Calculated properties

AgAlSi2As4 (I-4), (102) surface / r2SCAN (remark: may be polar) / surface formation energy 0.66 J m⁻²
Ta<sub>5</sub>AlSb<sub>2</sub> (I4/mcm), (110) face / r²SCAN+rVV10 / surface formation energy 1.92 J m⁻²
CoO<sub>2</sub> (Pnma), (210) face / r2SCAN / surface formation energy 0.94 J m⁻²
ordered Sb<sub>2</sub>Se<sub>2.25</sub>S<sub>0.75</sub> (P-1), (001) face / r²SCAN+rVV10 / surface formation energy 0.21 J m⁻²
CaGe<sub>4</sub>Se<sub>5</sub> (P1), (101) face / r²SCAN+rVV10 / surface formation energy 0.42 J m⁻²
Hf<sub>2</sub>Ta<sub>6</sub>MoSn<sub>3</sub> (Cccm), (111) face / r2SCAN / surface formation energy 2.02 J m⁻²
YOF (P2/c), (110) face / r2SCAN / surface formation energy 1.03 J m⁻²
BaPd<sub>5</sub>Sb<sub>4</sub> (C2/m), (10-1) face / r2SCAN / surface formation energy 0.56 J m⁻²
Y2Mg2Zn15 (R-3m), (0001) surface / r2SCAN / surface formation energy 1.05 J m⁻²
NaBa3O2 (Pmmn), (103) surface / r2SCAN / surface formation energy 0.19 J m⁻²
Nb<sub>5</sub>Si<sub>3</sub> (I4/mcm), (110) face / r2SCAN / surface formation energy 2.65 J m⁻²
LiAgTe<sub>6</sub> (P1), (001) face / r²SCAN+rVV10 / surface formation energy 0.45 J m⁻²
Sc5Si2S3 (C2/m), (001) surface / r2SCAN / surface formation energy 0.93 J m⁻²
Sn<sub>3</sub>S<sub>4</sub> (Pm-3m), (210) face / r²SCAN+rVV10 (remark: perhaps lowered by a distortion) / surface formation energy 0.23 J m⁻²
Fe3Ni3B2 (P21), (10-3) surface / r2SCAN / surface formation energy 2.47 J m⁻²
HfTi<sub>2</sub>Nb<sub>4</sub>Mo (R-3m), (11-20) face / PBEsol / surface formation energy 2.18 J m⁻²
CsYAgTe<sub>3</sub> (Cmcm), (001) face / r²SCAN+rVV10 / surface formation energy 0.42 J m⁻²
Al<sub>2</sub>CO (I-42d), (211) face / r²SCAN+rVV10 / surface formation energy 2.34 J m⁻²
PbW<sub>2</sub>O<sub>6</sub> (Fm-3m), (100) face / r2SCAN / surface formation energy 1.13 J m⁻²
TiMnCo<sub>4</sub>Zn<sub>2</sub> (P4/mmm), (100) face / PBEsol / surface formation energy 2.47 J m⁻²
NaSr<sub>2</sub>SbO (P4/mmm), (211) face / r²SCAN+rVV10 / surface formation energy 0.90 J m⁻²
Bi<sub>4</sub>WO<sub>8</sub>Te (Ima2), (510) face / r2SCAN / surface formation energy 0.53 J m⁻²
MgBeMn2Ga3AlMo3O16 (P3m1), (10-12) surface / r2SCAN (remark: may be polar) / surface formation energy 1.40 J m⁻²
MnFe8Rh3 (Pmmm), (103) surface / r2SCAN / surface formation energy 2.44 J m⁻²